DFT results

Within PBEsol on HSE06 geometries, F on O's site next to In on Hf's site in monoclinic HfO2 in P21/c (charge -1, spin 1/2, on the O site with 3 Hf at a mean 2.08 Å, about C1 symmetry, nucleus: F with 2 Hf at 2.09 to 2.18 Å, 1 In at 2.28 Å and 1 O at 2.37 Å, part of the defect, 2.28 Å from the atom with the most spin) (remark: this charge is never the stable one; in a test radical the isotropic part was over 25% off the all-electron value) is found to have an isotropic ¹⁹F hyperfine coupling constant of 602 MHz and an axial component b of the fluorine-19 hyperfine interaction (A∥ = a_iso + 2b) of 37.2 MHz.